Calculated properties

Q: What does PBEsol give for the (11-20) surface of Mn2Fe4Co (R3m) (6.1 Å film) (remark: doubtful)?
A: The electron work function is 4.17 eV.

Q: What does LDA give for the (101) surface of La3Zn2 (I4/mmm) (3.7 Å film)?
A: The electron work function is 2.97 eV.

Task: estimate the WC result for the (110) surface of TiVO4 (No. 51) (film 7.9 angstroms in thickness).
Answer: electron work function 4.82 eV

Q: What does HSE06 give for the (100) surface of TiTaMo4 (No. 65) (film 6.7 angstroms in thickness)?
A: The electron work function is 4.66 eV.

Q: What does r2SCAN give for the (100) surface of Sr2Pd4P3 (I-4m2) (8.4 Å film)?
A: The electron work function is 3.74 eV.

Task: estimate the r2SCAN result for the (110) surface of TiNbC2 (P4/mmm) (6.6 Å film).
Answer: electron work function 3.65 eV

Task: estimate the LDA result for the (10-10) surface of ScMoO2 (No. 166) (film 3.5 angstroms in thickness).
Answer: electron work function 4.28 eV

Q: What does PBEsol give for the (001) surface of Mn2Pd3 (No. 139) (film 15.5 angstroms in thickness) (remark: not the ground state)?
A: The electron work function is 4.72 eV.

Task: estimate the optPBE-vdW result for the (001) surface of β-LiSn (I41/amd) (10.7 Å film).
Answer: electron work function 3.96 eV

Task: estimate the PBEsol result for a (0001)-cut slab of Ru2Co5 (≈14-Å-thick layer, film plane {111} in the underlying cubic frame, outermost Ru exchanged for Cu).
Answer: electron work function 4.87 eV

Task: estimate the EV93 result for the (100) surface of WSi2C3 (No. 44) (film 9.1 angstroms in thickness).
Answer: electron work function 4.24 eV

Task: estimate the HSE06 result for the (100) surface of PdNiP (P4/nmm) (10.7 Å film).
Answer: electron work function 5.24 eV

Q: What does HISS give for the (100) surface of Ni3Ge (No. 139) (film 3.6 angstroms in thickness) (remark: doubtful)?
A: The electron work function is 4.79 eV.

Q: What does r2SCAN give for the (001) surface of IrIn2O6 (No. 136) (film 9.8 angstroms in thickness)?
A: The electron work function is 4.69 eV.

Task: estimate the PBEsol result for the (101) surface of Ti2IrGe2 (No. 128) (film 9.6 angstroms in thickness).
Answer: electron work function 4.59 eV

Task: estimate the PBEsol result for the (100) surface of TaRh2Zn (No. 139) (film 8.1 angstroms in thickness).
Answer: electron work function 4.70 eV